LaMoO₅ in P2₁/c, No. 14 / r2SCAN meta-GGA / shear modulus of elasticity 18 GPa / modulus of elasticity 49 GPa
Na₂LuBiTe₄ in P2/m, No. 10 / r2SCAN+rVV10 / shear modulus of elasticity 21 GPa / modulus of elasticity 53 GPa